Formula	Space group	Method	Remark	Magnetic moment [μB/atom]
hexagonal VMn2Se3	P6_3/mcm	r²SCAN	-	0.00
monoclinic Ta2Zr3Fe2O13	Cm	PBE	-	0.00
monoclinic FeCs3S5	C2/c	r2SCAN+rVV10	-	0.00
ScTi2NbZn2	P4/mmm	PBE	-	0.00
tetragonal GdKTe4	P4/nbm	r2SCAN+rVV10	-	0.00
tetragonal CdF	I4/mmm	HSE06	-	0.00
Rb2SrTa2O7	I4/mmm	r²SCAN	-	0.00
MgZrN2	R-3m	HSE06	-	0.00
monoclinic MgTb2S4	C2/m	r2SCAN+rVV10	4f moments left out	0.00
tetragonal Cs3N3Se	P-42_1m	r²SCAN	-	0.00
hexagonal TaTiP	P-62m	PBE	-	0.00
CaNi2Si3	I-4m2	r²SCAN	-	0.00
tetragonal RuNiSr2O6	I4/m	r2SCAN+U	-	0.40
trigonal CuLi5Se3	P3m1	HSE06	-	0.00
perovskite-type Rh3DyB	-	r²SCAN	4f moments left out; the magnetic order is undecided	0.11
tetragonal WTa3C4	I4/mmm	r²SCAN	-	0.00
orthorhombic Mn3B2O6	Pnnm	r²SCAN	-	0.00
monoclinic Mn8Rb2Se9	C2/m	PBE	-	0.00
orthorhombic Mn7Cs2Sb4Te2	Cmm2	r2SCAN+rVV10	the magnetic order is undecided	0.33
Cs2NaLuCl6 double perovskite	Fm-3m	PBE	-	0.00
monoclinic WPb2SrO6	P2_1/c	PBE	-	0.00
orthorhombic Sc2SrO4	Cmcm	r²SCAN	-	0.00
tetragonal Cr4Sr5O9	I-4m2	r²SCAN	-	0.00
rhombohedral CrFe4Ba3O12	R3	r2SCAN+U	-	0.00
orthorhombic N3S4Cl	Cmcm	r²SCAN	-	0.00
cubic AsP	P2_13	r²SCAN	-	0.00
tetragonal SnRh2BaGe	P4/nmm	r²SCAN	-	0.00
rhombohedral Sr3ICl5	R3m	HSE06+D3	-	0.00
monoclinic Al4RbCs3Cl16	Pm	r²SCAN	-	0.00
rhombohedral Rh3Na2As	R-3m	r2SCAN+rVV10	the magnetic order is undecided	0.00
orthorhombic PON	Ima2	r2SCAN+rVV10	-	0.00
hexagonal GaPd2Ba	P6_3/mmc	r2SCAN+rVV10	-	0.00